First-principles data

At the ωB97M-V//r²SCAN+rVV10 level, the reaction HfCp(NMe2)3 → Hf(C5H5)(NMe2)2* + NMe2* (opening one of the surface's Si-O bonds; HfCp(NMe2)3 = (cyclopentadienyl)tris(dimethylamido)hafnium) on amorphous SiO2 slab bearing 4.1 surface Si-CH3 groups per nm² (slab cell with a surface area of 1.45 nm²) (remark: r2SCAN+rVV10 missed its lab check on barriers; an unconfirmed saddle; may include the release of crowding strain; one patch of a glass that a learned potential made; the slab may have a lower form) shows an activation energy from the adsorbed state of 0.93 eV and a saddle-point energy relative to the isolated reactants of 0.08 eV. According to RPBE, the Σ5 (001) twist grain boundary in bcc W (remark: not checked against measurements) has a work of separation, W_sep of 4.89 J m-2. According to harmonic transition-state theory on rev-vdW-DF2, NHN* → NH* + N* on Ni(111) (remark: this method missed its lab check on barriers) has a log10(kf/s⁻¹) at 200 °C of 5.5, a log10(kf/s⁻¹) at 300 °C of 6.6, a log10(kf/s⁻¹) at 400 °C of 7.4 and a log10 of the reverse reaction rate per site in s⁻¹ at unit coverages and 300 °C of -4.1. According to scalar-relativistic r²SCAN, the iron–palladium neutral-atom pair in isolation (lowest electronic state identified) has an energy of the next electron configuration found above the lowest at 0.8 Å separation of 0.81 eV, an energy of the next electron configuration found above the lowest at 0.9 Å separation of 0.69 eV, an energy of the next electron configuration found above the lowest at 1 Å separation of 0.42 eV, an energy of the next electron configuration found above the lowest at 1.1 Å separation of 0.14 eV, an energy of the next electron configuration found above the lowest at 1.2 Å separation of 0.10 eV and an energy of the next electron configuration found above the lowest at 1.3 Å separation of 0.04 eV. At the r²SCAN+rVV10 level, polar orthorhombic (Pca21) HfO2 with Y on 6.25% of the cation sites, Si on 3.12% of the cation sites and compensating vacancies on 1.56% of the O sites (stress-free, one quasi-random Hf29Y2SiO63 cell, single domain, axis 1 the long one and 3 along the polarization as counted from fluorite) (remark: not checked against measurements) shows an elastic stiffness coefficient c44 (Voigt notation) of 80 GPa, an elastic stiffness coefficient c55 (Voigt notation) of 77 GPa and an elastic stiffness coefficient c66 (Voigt notation) of 117 GPa. According to r²SCAN+rVV10, (Ca, Hf)-codoped w-AlN with Ca on 8.33% and Hf on 8.33% of cation sites ((0001) layer biaxially strained by +2%, one Al40Ca4Hf4N48 quasirandom cell, no configurational averaging) has a N effective coordination number of 3.7 and a mean bond length around N of 1.934 Å. According to B2GP-PLYP-D3(BJ)//ωB97X-D3(BJ), the gas-phase ion-pair formation e⁻ + V(vinyl)Cl3 → V(vinyl)Cl2⁺ + Cl⁻ + e⁻ (remark: not checked against measurements; a ground state's spin is unsure) has a 0 K thermochemical threshold energy of 7.94 eV. At the DD-PBE0 level, a-In-Ga-O (In:Ga = 1:1) containing an O_i defect (where, in charge state 0, a peroxide bond joins an O lying 1.93 and 1.94 Å from two Ga atoms to an O lying 1.98 Å from Ga and 2.15 Å from In) (remark: a learned potential made the glass; not checked against measurements, and a related check on crystals missed; one site in one model; includes a lasting rearrangement of the glass) shows a transition level (2-/0) below Ec of 1.73 eV and a transition level (2-/0) above Ev of 2.01 eV. At the PBE0-D3(BJ)//ωB97X-D3(BJ) level, the gas-phase dissociative electron attachment e⁻ + TeF → Te + F⁻ (remark: not checked against measurements) shows a 0 K thermochemical threshold energy of 0.21 eV. At the HISS level, self-trapped holes (a peroxide at charge +2) in amorphous In-Ga oxide (In:Ga = 3:1) (on atoms within a few Å of an O site at the top of the valence band, originally bonded to In at 2.02 Å, In at 2.05 Å, In at 2.10 Å) (remark: a learned potential made the glass; not checked against measurements, and a related check on crystals missed; a single hole may be bound too weakly; one site in one model) shows a double donor level (+/2+) below Ec of 1.30 eV, a donor level (0/+) below Ec of 2.38 eV, a double donor level (+/2+) above Ev of 1.99 eV and a donor level (0/+) above Ev of 0.91 eV. According to LAK on r²SCAN geometries, an O atom (bonded to 2 In and 2 Ga at 1.99 to 2.27 Å) in amorphous InGaZnO4 of low density (4.75 g/cm³) (defect-free, quenched sample 5) (remark: such values missed their lab check; a learned potential made the glass) has a ¹⁷O quadrupole coupling C_Q (eQV_zz/h) of 2.32 MHz. According to r²SCAN+rVV10, the etch step *AlCl + *Cl → AlCl2(g) (the Al is an adatom, and takes Cl from the terrace) on Al(111) + 3.6 Cl nm⁻² (terrace) (A = 1.10 nm² per surface cell) (remark: not checked against measurements; another form of the site takes a further ligand with no barrier; other bonds change too; the saddle may be that of another motion) has a barrier height measured from the initial state of the reaction path of 0.42 eV and a reverse reaction barrier with the products still adsorbed of 0.53 eV. According to DD-r²SCAN, boron-site carbon (C_B) in c-boron nitride (energetically preferred configuration in each charge state) (remark: not checked against measurements) has a V_rel (q = -1, EF = VBM) of 3.5 Å3, a V_rel (q = -1, EF = CBM) of 2.9 Å3, a biaxial strain coefficient of the defect formation energy ((001) plane, tensile positive), lowest value over all orientations, charge state -1, Fermi energy at the valence-band edge of -173 meV/%, an upper bound over defect orientations of the formation energy change per unit tensile biaxial strain in the (001) plane, charge -1, Fermi level at VBM of -79 meV/%, a rate of change of the formation energy with uniaxial-stress tensile strain along [110], q = -1, Fermi energy at the valence band edge, lowest value over orientations of -135 meV/% and a strain coefficient of the formation energy (tension positive) for uniaxial loading along [110] with free lateral relaxation, most positive over orientations, charge -1, Fermi level at EV of 34 meV/%. According to transition-state theory on ωB97M-V//r²SCAN+rVV10, the etch step (*Ge)2GeCl2 + Cl2(g) → (*Ge)GeCl3 + *GeCl (Cl2 breaking the Ge-Ge back bond; once the site has reacted with 1 Cl2) on (100)-(2×1) Si0.5Ge0.5 with one Cl on each dimer atom (at a site where one Ge atom starts bonded to Cl at 2.14, Cl at 2.25, Ge at 2.43, Ge at 2.53 Å, 1.22 nm² cell) (remark: r2SCAN+rVV10 missed its lab check on barriers; a lower path may exist; includes the strain of a crowded layer; one random arrangement of the alloy) has a log10 of the rate per vacant site in s⁻¹ for barrier crossing from the gas phase, 1 Torr and 25 °C of -3.3, a log10 of the rate per vacant site in s⁻¹ for barrier crossing from the gas phase, 1 Torr and 250 °C of -0.9, a log10 of the rate per vacant site in s⁻¹ for barrier crossing from the gas phase, 1 Torr and 600 °C of 0.6, a log10 k (k in s⁻¹) at 25 °C, starting from the adsorbed state of 3.4 and a log10 k (k in s⁻¹) at 250 °C, starting from the adsorbed state of 6.9. At the LAK ΔSCF on r²SCAN geometries level, an In atom (with a share of the trapped electrons; neighbours O at 2.18, 2.25, 2.25 and 2.26 Å; nearest metal In at 3.08 Å; 1.91 Å from the defect) at an O vacancy holding one H (charge -1; as H on metal; the missing O was bonded to 3 In; nearest metals In at 1.8 Å, In at 1.9 Å, In at 2.2 Å, In at 3.5 Å and In at 3.5 Å) in amorphous In2O3 (remark: not checked against measurements; a learned potential made the glass; it may ionize in a larger cell; metals trap two of the electrons, and in HSE06 such forms are almost never as stable as charge +1; without the cell's charged background, about 0.2 eV higher per unit of positive charge) shows an EB(In 3d) − ⟨EB(In 3d, defect-free film)⟩ of -0.49 eV. According to r²SCAN + Boltzmann transport, MnP-type NiSi(010) with 7.9 O atoms/nm², randomly deposited and annealed (2 structures sampled and averaged, surface repeat unit of 114 Å²) (remark: this method missed its lab check on pure metals) has a complement of the specularity parameter, 1 - p (0 for specular scattering) of 0.803, a surface-scattering contribution to the resistivity–thickness product per surface, thick-film limit, averaged over current directions of 17.43 μΩ cm nm, a thickness-normalised excess resistivity Δρ·d for one surface of a thick film, current in the [100] direction of 14.09 μΩ cm nm and a thickness-normalised excess resistivity Δρ·d for one surface of a thick film, current in the [001] direction of 20.77 μΩ cm nm. According to DFT-r2SCAN, the non-polar Pbcn phase of Hf0.5Zr0.5O2 with 3.12% of the cations replaced by Ga and 3.12% by Ta (relaxed lattice parameters and positions (zero stress), one Hf15Zr15GaTaO64 SQS, no configurational averaging) (remark: not checked against measurements) has a pseudocubic lattice parameter, shortest axis of 4.930 Å, an intermediate pseudocubic lattice constant of 5.210 Å and a largest of the three pseudocubic cell lengths of 5.716 Å. At the ωB97M(2)//PBE0-D3(BJ) level, the gas-phase reaction TiCp(NEt2)3 → TiCp(NEt2)2 + NEt2 (remark: not checked against measurements) shows a bond dissociation enthalpy at 298 K of 280.8 kJ/mol. According to transition-state theory on rev-vdW-DF2//r²SCAN+rVV10, the reaction Hf(NEtMe)4 → C12H31HfN4* + H* (by C-H scission, with further changes of bonds; Hf(NEtMe)4 = tetrakis(ethylmethylamido)hafnium) on bare C54 TiSi2(001) surface (A = 1.57 nm², P = 10 Pa) (remark: this method missed its lab check on sticking probabilities; includes a rearrangement of the surface; other bonds change too; the slab has a lower form) has an Arrhenius activation energy Ea with the adsorbed state as initial state, T = 250 °C of 0.92 eV and a log k (base 10, k in s⁻¹) for the surface reaction from the adsorbed state at 250 °C of 2.8. According to B2GP-PLYP-D3(BJ)//ωB97X-D3(BJ), the gas-phase dissociation SiH(vinyl) → Si(vinyl) + H (remark: not checked against measurements) has a dissociation energy at 0 K of 3.17 eV. According to binary-encounter-Bethe (BEB) theory on Hartree-Fock orbitals with an ωB97M-V threshold, gaseous GeH3(tBu) (name: (tert-butyl)germane) (remark: not checked against measurements) has a total ionization cross section at an incident electron energy of 10 eV of 0.0467 Å², a total ionization cross section at an incident electron energy of 12 eV of 0.368 Å², a total ionization cross section at an incident electron energy of 15 eV of 1.77 Å², a total ionization cross section at an incident electron energy of 20 eV of 5.26 Å², a total ionization cross section at an incident electron energy of 30 eV of 10.4 Å² and a total ionization cross section at an incident electron energy of 50 eV of 14.4 Å². According to transition-state theory on r²SCAN+rVV10, the reaction [C2H4O]H* + MoCl5 → [C2H4O]MoCl4* + HCl at a full inhibitor layer of ethanol (bound by EtOH → C2H5O* + ½ H2; 4.2 per nm²) on clean Pt(111) surface (A = 1.67 nm², P = 10 Pa) (remark: not checked against measurements; the reference layer relaxed to a lower form; with estimated vibrations) has an Arrhenius activation energy Ea with the adsorbed state as initial state, T = 400 °C of 1.16 eV, a log10 A (s⁻¹), reaction from the adsorbed state, 400 °C of 13.2, a log k (base 10, k in s⁻¹) for the surface reaction from the adsorbed state at 400 °C of 4.5 and a log10 of the reactive sticking probability at 400 °C of -3.0. According to r²SCAN+rVV10, vacancy-compensated ZB Ga0.75Sc0.25N (2.08% of cation sites and 2.08% of N sites vacant) (relaxed lattice parameters and positions (zero stress), one Ga35Sc12N47 SQS, no configurational averaging) has a Ga effective coordination number of 3.9, a mean bond length around Ga of 1.950 Å, a Sc effective coordination number of 3.9, a mean bond length around Sc of 2.068 Å, a N effective coordination number of 3.8 and a mean bond length around N of 1.974 Å. According to DFT (LDA), a rutile TiO2 supercell (8 formula units) containing 1 oxygen vacancy and 2 Y substituting for Ti (most stable configuration found, (001)-oriented film, 0% in-plane biaxial strain, Imm2 symmetry, axes of the ideal rutile cell (a ≤ b)) (remark: the same calculation in r2SCAN+rVV10 missed its lab check; r2SCAN+rVV10 missed a lab check of how strain shifts anatase's soft mode; undoped rutile TiO2 comes out much too soft) has a soft-mode frequency ωs in the a direction of 251 cm^-1, a soft TO mode frequency for E ∥ b of 251 cm^-1, a frequency of the soft mode polarized along c of 132 cm^-1, a soft-mode dielectric strength normalised to the sum over all polar phonons (E ∥ a) of 0.30, a soft-mode share of the b-axis lattice permittivity of 0.30 and a fractional soft-mode contribution to ε_ion along c of 0.21.